Calculated properties

| compound | symmetry | functional | optical absorption edge at 1 μm⁻¹ (direct transitions only) [eV] | calculated onset–gap separation (E_onset − E_gap) [eV] | optical absorption edge at 10 μm⁻¹ (direct transitions only) [eV] | 589 nm absorption coefficient due to k-conserving transitions [per μm] | limiting efficiency of a 0.5-micrometre-thick solar cell based on the direct absorption spectrum [%] |
|---|---|---|---|---|---|---|---|
| SrLaO2Br | Cmcm | r²SCAN shifted to the HSE06 gap | 4.51 | 0.25 | 5.85 | 0.00 | 0.0 |
| Ga10Ba3GeO20 | C2/m, No. 12 | r²SCAN shifted to the HSE06 gap | 4.88 | 0.17 | 5.70 | 0.00 | 0.0 |